DFT results

[rev-vdW-DF2] OH-terminated α-cristobalite SiO₂(101) with 4.9 single Si-OH groups per nm², band of the O-H stretch of hydrogen-bonded OH bonded to Si (the higher in wavenumber of 2 such; one mode per cell) at the reacting site before the step Ge-O-H* + Hf(NMe2)4 → Ge-O-Hf(NMe2)3* + HNMe2 (earlier: GeCl4 binds at O-H and loses Cl as HCl, then H2O replaces the grafted group's Cl with OH, releasing HCl (three times)), computational cell 1.6 nm² in area: average interatomic distance in the bonds that stretch = 0.984 Å